## titanium nitride TiN (Fm-3m), uniaxial strain εzz, z ⊥ (100), εxx = εyy = εxy = 0
r²SCAN results
interatomic distance of the most elongated Ti-N neighbor pair at 0% strain in tension: 2.116 Å
interatomic distance of the most elongated Ti-N neighbor pair at 1.2% strain in tension: 2.141 Å
interatomic distance of the most elongated Ti-N neighbor pair at 3% strain in tension: 2.179 Å
interatomic distance of the most elongated Ti-N neighbor pair at 6% strain in tension: 2.243 Å